First-principles data

Ta2MoSe4Te2 (P-6m2); vdW-DF-cx; average DOS within approximately ±0.2 eV of the Fermi level: 0.732 states/eV per atom